First-principles data

Formula & Space group & System & Theory & Remark & Result \\
\hline
C$_6$H$_{14}$N$_4$O$_4$Te$_2$ & P$\bar{1}$ & - & rVV10 & - & orientationally averaged effective hole mass (harmonic average) 1.373 m₀; isotropic shear modulus μ (Hill approximation) 3.99 GPa; aggregate Young's modulus Y (VRH) 10.63 GPa; ν (Hill average) 0.333 \\
W$_2$TaS$_4$Te$_2$ & P3m1 & - & rev-vdW-DF2 & - & density of states within about 0.2 eV of the Fermi energy 0.334 states/eV per atom \\
SbS & F$\bar{4}$3m & - & r2SCAN+D3(BJ) & - & density of states within about 0.2 eV of the Fermi energy 0.648 states/eV per atom; mean magnitude of the group velocity on the Fermi surface 6.870 10⁵ m/s; energy relative to the P$\bar{3}$m1 phase 617.1 meV per atom \\
NbVTi4Si2C8 & Pm & - & HSE06 & - & calculated electronic band gap 0.00 eV \\
SrLi2Au2Al2 & R-3m & - & HSE06 & - & atomic volume 21.3 Å^3/atom \\
Nb$_2$W$_2$CN$_2$ & C2 & Imm2-ordered & HSEsol & - & density of states within about 0.4 eV of the Fermi energy 0.277 states/eV per atom \\
Zr$_2$VGe$_6$ & C222 & - & r2SCAN & - & B$_0$ 126 GPa \\
InAsS & C2/m & - & r2SCAN+D3(BJ) & - & volumetric mass density 4.650 g/cm³; mean nearest-neighbour distance 2.522 angstrom; a-axis length 11.97 angstrom; unit-cell edge length b 3.753 angstrom; lattice parameter c 7.657 angstrom; conventional unit cell angle β 112.9 ° \\
Pt$_6$HfGe$_4$ & P$\bar{6}$m2 & - & PBEsol & - & calculated electronic band gap 0.00 eV \\
Ag$_2$SbOF$_5$ & Imm2 & - & WC & doubtful: it includes the strain energy of another functional's geometry & E$_{form}$ -1.50 eV per atom \\
UO$_3$ (uranyl oxide) & Pm$\bar{3}$m & - & HSE06 & doubtful & energy relative to the P212121 phase 15.46 meV per atom \\
CaTiF$_6$ (calcium fluorotitanate) & Fm$\bar{3}$m & -1% (001) biaxial strain & HSE06 & - & calculated electronic band gap 7.10 eV \\
BaCaAg$_4$Ge$_2$S$_8$ & P222 & - & MN15 & - & calculated minimum direct band gap 3.147 eV \\
Co$_{13}$Sn$_3$ & Pm$\bar{3}$m & - & PBEsol & - & E$_{form}$ 0.11 eV per atom \\
Al$_5$P$_2$AsSb$_2$ & R3m & R3m-ordered, unlike-pair fraction 14% & PBEsol & - & atomic volume 24.3 Å^3/atom \\
SrSnN$_2$O$_8$ & C2/m & - & r2SCAN-L & - & electron effective mass m* 0.71 m₀ \\